DFT results

Q: What does HSE12 give for rhombohedral Mg3Hg4Se7 (space group R3m)?
A: The mean electron effective mass is 0.09 m_e.

Q: What does PBEsol give for rhombohedral RuPd3GeSi3 (space group R3)?
A: The density is 8.693 g/cm³, the mean distance to the nearest neighbour is 2.508 Å, the lattice constant a is 6.777 Å, the lattice constant c is 8.317 Å and the mean distance from the Pd site to its 13 nearest neighbours is 2.748 Å.

Q: What does PBEsol+DMFT give for MnFe4 (space group C2/m)?
A: The largest lasting moment of a d shell in the paramagnet is 1.803 μB and the largest instantaneous moment of a d shell is 2.616 μB.

Task: estimate the vdW-DF2 result for CdI2-type SiS2 (space group P-3m1) (+2.25% shear strain between [0001] and [11-20]).
Answer: energy relative to the unstrained cell 0.231 meV/atom and shear stress 0.164 GPa

Task: estimate the HISS result for tetragonal Ti3In (space group P4/mmm).
Answer: calculated band gap 0.00 eV

Task: estimate the r2SCAN result for cubic Sc2PdAg (space group Fm-3m).
Answer: elastic constant C44 37.74 GPa, Poisson's ratio (Hill average) 0.361, longitudinal speed of sound in a polycrystal 4.708 km/s, transverse speed of sound in a polycrystal 2.193 km/s and elastic Debye temperature 276.1 K

Q: What does MACE-MPA-0 (machine-learned potential) give for monoclinic WNb2Ge2Si4 (space group C2/m) (+3% uniaxial strain along [001])?
A: The volume is 15.1 Å³/atom.

Q: What does HSE06 give for Be2HgZn2Se5 (space group R3m)?
A: The calculated smallest direct gap is 1.549 eV.

Q: What does SCAN give for NbRuIr2 (space group P4/mmm)?
A: The density of states within about 0.2 eV of the Fermi level is 0.601 states/eV per atom and the mean Fermi velocity is 5.415 10⁵ m/s.

Q: What does r2SCAN give for monoclinic In3PAsSb (space group Pm) (-2.4% uniaxial strain along [100])?
A: The longest distance from Sb to its first shell of neighbours is 2.810 Å and the mean transverse strain is 0.671 %.

Q: What does r2SCAN give for orthorhombic BaAg2SiSe2Te2 (space group Fmm2)?
A: The volume is 29.3 Å³/atom.

Q: What does HSE06+D3 give for triclinic C6H6Ga2F2O4 (space group P-1) (remark: doubtful)?
A: The hole mass (harmonic mean over directions) is 1.872 m_e.